[r²SCAN] TaCu [Pnma]: density = 13.62 g/cm³, mean nearest-neighbor separation = 2.596 Å, cell length a = 5.371 Å, length of lattice vector b = 4.209 Å, lattice constant c = 5.273 Å, average nearest-neighbor distance at the 12-coordinate Cu site = 2.765 Å
[HSE] AgZnInS3 [Cm]: density = 4.608 g/cm³, mean nearest-neighbor separation = 2.395 Å, cell length a = 13.36 Å, length of lattice vector b = 3.980 Å, lattice constant c = 5.774 Å, β angle of the conventional unit cell = 115.6 °
[r²SCAN] LiMgCuSn [F-43m]: density = 5.373 g/cm³, mean nearest-neighbor separation = 2.778 Å, cell length a = 6.415 Å, average nearest-neighbor distance at the 8-coordinate Cu site = 2.778 Å
[r²SCAN] ZrIrCoAl [F-43m]: density = 10.15 g/cm³, mean nearest-neighbor separation = 2.697 Å, cell length a = 6.228 Å, average nearest-neighbor distance at the 8-coordinate Zr site = 2.697 Å
[HSE] elpasolite Cs2LiYBr6: density = 4.046 g/cm³, mean nearest-neighbor separation = 3.014 Å, cell length a = 11.13 Å, average nearest-neighbor distance at the 6-coordinate Y site = 2.784 Å [experimental value: a = 11.047 Å (elpasolite (cubic K2NaAlF6 type), powder X-ray diffraction); Cs2LiYBr6 (elpasolite, Fm-3m): density 4.15 g/cm³ (single crystal, Ce-doped)]
[r²SCAN] LiTaRuSi [F-43m]: density = 9.680 g/cm³, mean nearest-neighbor separation = 2.604 Å, cell length a = 6.014 Å, average nearest-neighbor distance at the 8-coordinate Si site = 2.604 Å
[r²SCAN] Cd2SnPbAs4 [I-42m]: density = 6.054 g/cm³, mean nearest-neighbor separation = 2.653 Å, cell length a = 6.140 Å, lattice constant c = 12.38 Å, average nearest-neighbor distance at the 4-coordinate Pb site = 2.747 Å
[r²SCAN] Hg3CdS2Se2 [Cmm2]: density = 7.045 g/cm³, mean nearest-neighbor separation = 2.588 Å, cell length a = 8.537 Å, length of lattice vector b = 8.545 Å, lattice constant c = 6.049 Å, average nearest-neighbor distance at the 4-coordinate Cd site = 2.602 Å
[r²SCAN] ordered Ca0.8Sr0.2O [I4/m]: density = 3.761 g/cm³, mean nearest-neighbor separation = 2.366 Å, cell length a = 7.699 Å, lattice constant c = 4.886 Å, average nearest-neighbor distance at the 6-coordinate Ca site = 2.425 Å
[r²SCAN] Co2MnFe [P4/mmm]: density = 8.264 g/cm³, mean nearest-neighbor separation = 2.462 Å, average bond length from Fe to its 8 closest atoms = 2.462 Å, average bond length from Mn to its 8 closest atoms = 2.462 Å
[r²SCAN] TiVRu2N2 [Imm2]: density = 8.113 g/cm³, mean nearest-neighbor separation = 1.999 Å, cell length a = 4.000 Å, length of lattice vector b = 4.108 Å, lattice constant c = 8.197 Å, average nearest-neighbor distance at the 3-coordinate Ru site = 2.081 Å
[r2SCAN+D3(BJ)] AlTe [R-3m]: density = 4.096 g/cm³, mean nearest-neighbor separation = 2.608 Å, cell length a = 4.092 Å, lattice constant c = 25.93 Å, shortest Al nearest-neighbor distance = 2.541 Å
[GGA-PBEsol] Tb2O2S [P-3m1]: density = 7.894 g/cm³, mean nearest-neighbor separation = 2.371 Å, cell length a = 3.769 Å, lattice constant c = 6.532 Å, average nearest-neighbor distance at the 4-coordinate Tb site = 2.260 Å [experimental value: density 7.66 g/cm³ (hexagonal), a = 3.824, c = 6.598 Å (powder, XRD pattern fitting)]
[r²SCAN] BeTe [P4_2/mnm]: density = 4.760 g/cm³, mean nearest-neighbor separation = 2.430 Å, cell length a = 6.889 Å, lattice constant c = 4.017 Å, average nearest-neighbor distance at the 4-coordinate Te site = 2.456 Å [experimental value: BeTe (zincblende, F-43m): density 5.09 g/cm³ (calculated density)]
[GGA-PBEsol] TeS2 [Fdd2]: density = 4.127 g/cm³, mean nearest-neighbor separation = 2.418 Å, cell length a = 9.475 Å, length of lattice vector b = 12.84 Å, lattice constant c = 5.071 Å, average nearest-neighbor distance at the 2-coordinate S site = 2.525 Å
[HSE] RbTlPdF3Br [Pm]: density = 5.287 g/cm³, mean nearest-neighbor separation = 2.298 Å, cell length a = 6.590 Å, length of lattice vector b = 3.911 Å, lattice constant c = 6.619 Å, β angle of the conventional unit cell = 101.0 °
[HSE] BaSrAsI [R3m]: density = 4.519 g/cm³, mean nearest-neighbor separation = 3.265 Å, cell length a = 4.725 Å, lattice constant c = 24.33 Å, average nearest-neighbor distance at the 6-coordinate As site = 3.174 Å
[r2SCAN+D3(BJ)] NbReSSe3 [P3m1]: density = 7.451 g/cm³, mean nearest-neighbor separation = 2.511 Å, cell length a = 3.382 Å, lattice constant c = 12.33 Å, average nearest-neighbor distance at the 6-coordinate Re site = 2.511 Å
[r²SCAN] In2MnHgF6 [Fm-3m]: density = 5.293 g/cm³, mean nearest-neighbor separation = 2.196 Å, cell length a = 9.093 Å, average nearest-neighbor distance at the 6-coordinate Hg site = 2.726 Å
[r²SCAN] AgTlS [Pnma]: density = 7.842 g/cm³, mean nearest-neighbor separation = 2.722 Å, cell length a = 9.223 Å, length of lattice vector b = 4.395 Å, lattice constant c = 7.194 Å, average nearest-neighbor distance at the 4-coordinate S site = 2.670 Å
[r²SCAN] L12 MnNi3 [Pm-3m], +1% uniaxial strain along [110]: density = 8.549 g/cm³, mean nearest-neighbor separation = 2.508 Å, shortest Mn nearest-neighbour distance = 2.508 Å, longest Mn–neighbour distance in the first coordination sphere = 2.534 Å, strain averaged over the two transverse directions = -0.260 %
[r²SCAN] ordered Ba0.75Ca0.25Te [P4/mmm]: density = 4.816 g/cm³, mean nearest-neighbor separation = 3.361 Å, cell length a = 4.907 Å, lattice constant c = 13.78 Å, average nearest-neighbor distance at the 6-coordinate Te site = 3.462 Å
[r²SCAN] ScZn2Al [P4/mmm]: density = 5.083 g/cm³, mean nearest-neighbor separation = 2.855 Å, cell length a = 4.061 Å, lattice constant c = 4.016 Å, average nearest-neighbor distance at the 12-coordinate Al site = 2.861 Å
[r2SCAN+rVV10] HfZrPtTe5S [Cm]: density = 7.365 g/cm³, mean nearest-neighbor separation = 2.655 Å, cell length a = 15.64 Å, length of lattice vector b = 3.911 Å, lattice constant c = 8.782 Å, β angle of the conventional unit cell = 107.7 °